Calculated properties

r2SCAN gives tetragonal Fe₅Pd in P4/nmm a cell volume per atom of 12.4 Å³ per atom.
r2SCAN predicts that Y2HfO5 in Pnma has a cell volume per atom of 14.2 Å³ per atom.